DFT results

formula, space group, case, theory, ionization energy [eV]
Br1 I2 Na3, P-6m2, "(11-20) slab, 8.6 Å slab", PBEsol, 6.2